First-principles data

| compound | space group | case | theory | result |
|---|---|---|---|---|
| ordered Ge0.25Si0.75O2 | Cmmm | lattice parameters set to SnSi3O8 values | DFT (PBEsol) | mean NN distance 1.825 angstrom; mean Ge-site bond distance (CN = 6) 1.924 angstrom |
| In4BAs3Sb2 | R3m | +1.5% (11-20) biaxial strain, out-of-plane dimension fixed | DFT (r2SCAN) | mean NN distance 2.572 angstrom; min. Sb–1NN distance 2.303 angstrom; maximum first-shell bond length around antimony 2.888 angstrom |
| Ga6PAs5 | C2 | +3% strain along [100], no Poisson relaxation | hybrid DFT (HSE06) | mean NN distance 2.443 angstrom; min. As–1NN distance 2.463 angstrom; maximum first-shell bond length around arsenic 2.497 angstrom |
| ordered HfGe0.5Si0.5O4 | I-4 | +1.5% (001) biaxial strain, out-of-plane dimension fixed | DFT (r2SCAN) | mean NN distance 1.797 angstrom; min. Si–1NN distance 1.671 angstrom; maximum first-shell bond length around silicon 1.671 angstrom |
| ramsdellite titanium dioxide | - | +2% (100) biaxial strain, out-of-plane dimension fixed | hybrid DFT (HSE06) | mean NN distance 1.892 angstrom; min. O–1NN distance 1.884 angstrom; maximum first-shell bond length around oxygen 2.056 angstrom |
| MgTiRh4Zn2 | P4/mmm | +1.2% [100]/[001] shear strain | DFT (r2SCAN) | mean NN distance 2.597 angstrom; min. Ti–1NN distance 2.588 angstrom; maximum first-shell bond length around titanium 2.621 angstrom |
| Cs3AuGe4 | Pmmn | +2.4% (001) biaxial strain, out-of-plane dimension fixed | DFT (r2SCAN) | mean NN distance 2.995 angstrom; min. Ge–1NN distance 2.554 angstrom; maximum first-shell bond length around germanium 2.736 angstrom |
| SrMnNiSi2 | C2 | lattice parameters set to SrMnNiGe2 values | DFT (PBEsol) | mean NN distance 2.488 angstrom; mean Si-site bond distance (CN = 4) 2.320 angstrom |
| Sc3N | R-3c | -1.5% (10-10) biaxial strain, out-of-plane dimension fixed | DFT (r2SCAN) | mean NN distance 2.228 angstrom; min. N–1NN distance 2.222 angstrom; maximum first-shell bond length around nitrogen 2.245 angstrom |
| Na2HgSiSSe3 | Cm | on the lattice of Ag2HgSiSSe3 | hybrid DFT (HSE06) | mean NN distance 2.348 angstrom; mean Na-site bond distance (CN = 4) 2.687 angstrom |
| CuRh2S4 | Fd-3m | lattice parameters set to CuRh2Se4 values | DFT (r2SCAN) | mean NN distance 2.450 angstrom; mean S-site bond distance (CN = 4) 2.453 angstrom |
| WCo3 | R-3m | on the lattice of NbCo3 | DFT (r2SCAN) | mean NN distance 2.505 angstrom; mean W-site bond distance (CN = 12) 2.554 angstrom |